First-principles data

LaAl3 [Pmmn]; PET-OMat-S (machine-learned potential); cell volume per atom 22.2 Å³/atom